Relaxed structures from a DFT study of Ta on Zn's site in Zn4SeS3 (P-43m)

They can include metastable forms and reference structures, such as a clean host or a free molecule. Learned potentials proposed many of the starting structures, and made any amorphous part.

A periodic cell (S18Se6TaZn23, net moment 3 μB), relaxed in DD-RSH-CAM with forces of up to 0.16 eV/Å left:
48
Lattice="-5.4591 -5.4591 5.4591 -5.4591 5.4591 5.4591 -5.4591 0 -10.9182" pbc="T T T"
Zn -9.485 -1.433 -6.877
Zn -6.929 1.317 -6.782
S -8.189 -2.792 -5.473
Se -10.885 -0.019 -5.481
Se -5.424 -0.033 -5.47
S -8.221 2.713 -5.441
Zn -6.854 -1.44 -4.094
Zn -12.272 4.07 -4.102
Zn -9.527 1.384 -4.041
Ta -9.714 -3.808 -3.809
S -5.457 -2.726 -2.722
S -8.156 -0.016 -2.749
S -2.712 -0.014 -2.734
S -10.91 2.734 -2.745
S -11.16 -2.507 -2.504
Zn -6.867 -4.09 -1.437
Zn -4.048 -1.405 -1.402
Zn -12.294 1.388 -1.422
Zn -6.843 1.397 -1.412
Zn -9.479 4.046 -1.429
Zn -9.446 -1.342 -1.335
S -8.16 -2.752 0.001
Se -16.266 0.01 0.004
Se -10.91 0.022 0.023
Se -5.458 -0.012 -0.014
S -8.167 2.723 -0.005
Zn -9.503 -4.076 1.393
Zn -12.297 -1.426 1.375
Zn -6.85 -1.402 1.401
Zn -9.514 1.418 1.408
Zn -4.057 1.385 1.384
Zn -6.837 4.055 1.388
S -10.896 -2.745 2.716
S -5.464 -2.736 2.73
S -13.645 -0.016 2.663
S -8.185 -0.001 2.72
S -2.719 -0.021 2.701
S -5.449 2.71 2.716
Zn -9.514 -1.407 4.045
Zn -6.821 -4.102 4.065
Zn -6.844 1.382 4.051
S -8.184 -2.758 5.43
Se -10.912 -0.004 5.437
S -8.164 2.724 5.447
Zn -6.941 -1.326 6.782
Zn -9.535 1.419 6.837
S -8.214 0.037 8.173
Zn -9.495 -1.421 9.487

A periodic cell (S18Se6TaZn23, charge -1, net moment 2 μB), relaxed in DD-RSH-CAM with forces of up to 0.11 eV/Å left:
48
Lattice="-5.4591 -5.4591 5.4591 -5.4591 5.4591 5.4591 -5.4591 0 -10.9182" pbc="T T T"
Zn -6.85 -1.394 -9.494
Zn -9.526 -1.433 -6.822
Zn -6.947 1.335 -6.83
S -8.075 -2.703 -5.461
Se -5.378 0.045 -5.506
S -8.233 2.713 -5.482
Se -10.876 -5.391 -5.359
Se -10.923 0 -5.44
Zn -6.759 -1.341 -4.034
Zn -9.531 1.419 -4.028
Ta -9.335 -3.888 -3.762
S -8.12 0.092 -2.761
S -11.179 -2.682 -2.728
S -2.697 -0.031 -2.675
S -10.964 2.697 -2.697
S -5.432 2.713 -2.715
Zn -7.298 -3.649 -1.813
Zn -9.109 -1.843 -1.811
Zn -4.037 -1.42 -1.361
Zn -12.263 1.264 -1.367
Zn -6.839 1.432 -1.365
Zn -9.51 3.95 -1.369
Se -10.744 -0.161 -0.171
Se -5.461 -0.015 0.029
S -8.169 2.704 0.06
S -8.13 -2.677 0.232
Zn -12.17 -1.481 1.247
Zn -9.551 1.296 1.348
Zn -6.812 4.141 1.343
Zn -4.089 1.412 1.417
Zn -9.457 -4.064 1.461
Zn -6.829 -1.351 1.539
S -13.56 -0.265 2.703
S -2.782 -0.04 2.735
S -10.805 2.745 2.688
S -5.477 2.765 2.733
S -5.447 -2.757 2.801
S -8.199 0.039 2.804
Zn -6.878 -4.065 4.115
Zn -9.628 -1.308 4.099
Zn -6.862 1.439 4.084
Zn -4.101 4.088 4.085
Se -11.09 0.161 5.317
S -8.28 -2.717 5.43
S -8.184 2.726 5.518
Zn -7.008 -1.338 6.794
Zn -9.632 1.365 6.802
S -8.27 0.032 8.188

A periodic cell (S18Se6TaZn23, charge -2, net moment 3 μB), relaxed in DD-RSH-CAM with forces of up to 0.12 eV/Å left:
48
Lattice="-5.4591 -5.4591 5.4591 -5.4591 5.4591 5.4591 -5.4591 0 -10.9182" pbc="T T T"
Zn -6.835 -1.389 -9.506
Zn -9.472 -1.495 -6.757
Zn -6.952 1.309 -6.838
S -8.064 -2.796 -5.451
Se -5.37 0.013 -5.519
S -8.231 2.696 -5.482
Se -10.916 -0.021 -5.435
Se -10.876 -5.384 -5.349
Zn -6.794 -1.393 -4.074
Zn -9.529 1.421 -4.028
Ta -9.476 -3.794 -3.67
S -8.09 0.103 -2.784
S -11.316 -2.584 -2.654
S -2.692 -0.056 -2.677
S -10.94 2.711 -2.706
Zn -7.374 -3.63 -1.861
Zn -9.153 -1.792 -1.766
Zn -4.046 -1.436 -1.369
Zn -12.239 1.284 -1.357
Zn -6.827 1.438 -1.381
Zn -9.437 4.01 -1.444
Zn -15.003 -1.345 -1.348
Se -10.711 -0.166 -0.175
Se -5.459 -0.017 0.03
S -8.162 2.712 0.04
S -8.096 -2.692 0.263
Zn -12.16 -1.485 1.244
Zn -9.547 1.313 1.34
Zn -6.799 4.123 1.34
Zn -9.447 -4.094 1.443
Zn -4.071 1.4 1.425
Zn -6.818 -1.35 1.563
S -13.533 -0.241 2.605
S -10.86 -2.764 2.732
S -2.796 -0.072 2.739
S -10.822 2.73 2.69
S -5.455 2.766 2.738
S -5.444 -2.747 2.826
S -8.193 0.055 2.805
Zn -6.864 -4.09 4.124
Zn -9.627 -1.311 4.087
Zn -6.835 1.435 4.093
Se -11.083 0.152 5.319
S -8.291 -2.727 5.41
S -8.183 2.72 5.512
Zn -7.057 -1.324 6.786
Zn -9.647 1.379 6.811
S -8.284 0.071 8.19

A periodic cell (S18Se6TaZn23, charge -3, net moment 2 μB), relaxed in DD-RSH-CAM with forces of up to 0.13 eV/Å left:
48
Lattice="-5.4591 -5.4591 5.4591 -5.4591 5.4591 5.4591 -5.4591 0 -10.9182" pbc="T T T"
Zn -6.856 1.388 -6.912
Zn -9.531 -1.294 -6.845
S -8.113 -2.443 -5.5
Se -5.341 0.093 -5.517
S -8.234 2.664 -5.539
Se -10.867 -5.447 -5.379
Zn -6.749 -1.277 -4.068
Zn -9.554 1.486 -3.982
Zn -12.238 4.014 -3.983
Ta -9.055 -4.122 -3.884
S -11.065 -2.809 -2.959
S -8.107 0.108 -2.769
S -2.666 0.003 -2.69
S -11.057 2.586 -2.631
Zn -7.226 -3.657 -1.866
Zn -9.095 -1.922 -1.926
Zn -4.007 -1.417 -1.403
Zn -6.818 1.484 -1.428
Zn -9.637 3.84 -1.359
Zn -12.89 0.759 -0.536
Se -10.609 -0.266 -0.276
Se -5.449 -0.007 -0.025
S -8.152 2.684 0.059
S -8.046 -2.714 0.199
Zn -12.369 -1.247 1.133
Zn -9.544 1.227 1.272
Zn -6.818 4.156 1.302
Zn -9.439 -4.01 1.449
Zn -4.06 1.422 1.357
Zn -6.8 -1.358 1.508
S -10.739 2.76 2.61
S -10.912 -2.694 2.658
S -2.746 0.017 2.668
S -5.5 2.737 2.67
S -5.416 -2.724 2.814
S -8.184 0.018 2.777
S -13.502 -0.398 2.96
Zn -9.636 -1.341 4.049
Zn -6.83 -4.059 4.142
Zn -6.895 1.458 4.064
Zn -4.121 4.052 4.051
Se -11.004 0.164 5.337
S -8.254 -2.682 5.406
Se -5.5 0.077 5.475
S -8.187 2.752 5.513
Zn -6.962 -1.322 6.832
Zn -9.572 1.365 6.856
S -8.256 0.007 8.211
